First-principles data

[RPBE] P diffusion along the coincidence interface of Cu(111) with N-terminated WC-type TaN(0001), matched at 4:3 surface cells, rotated by 30°, TaN strained by -0.6% and -0.6% (remark: the same calculation in r2SCAN missed its lab check; an idealized interface): relative energy of substitutional P, referenced to the most stable P state there = 0.00 eV, energy difference between the substitutional P–vacancy pair on Cu sites and the most stable state of P there = 0.09 eV